DFT results

Crystal	Symmetry	System	Functional	Remark	Highest phonon wavenumber at q = 0 (without LO–TO splitting) [1/cm]
CsKLi2Se2	P4mm	-	MACE-MPA-0 (machine-learned potential)	without LO-TO splitting	359
RbLiSnCl6	P312	at 1 GPa	r2SCAN	without LO-TO splitting	329
YZrSb2	No. 166	-	r2SCAN	without LO-TO splitting	196
Nb6MoZn	No. 139	-	PET-OMat-S (machine-learned potential)	without LO-TO splitting	221
Fr2NbOF5	No. 107	-3% [100] uniaxial strain	PBEsol	without LO-TO splitting	868
antifluorite Li2Te	No. 225	biaxially strained by -1.5% in the (001) plane	PBEsol+D3(BJ)	without LO-TO splitting	348
LiTi2IO6	No. 146	-	SevenNet-0 (machine-learned potential)	without LO-TO splitting	737
KSnSb	No. 160	-	PET-OMat-S+D3(BJ) (machine-learned potential)	without LO-TO splitting	168
ScCu3Al2O6	No. 164	-	PET-MAD-S 1.6 (machine-learned potential)	without LO-TO splitting	782
Rb3GaP2O8	No. 12	-	r2SCAN	without LO-TO splitting	1112
GaBr2I	No. 2	-	HSE06+D3	without LO-TO splitting	319
ordered BeTe0.75Se0.25	No. 38	-	PBEsol	without LO-TO splitting	527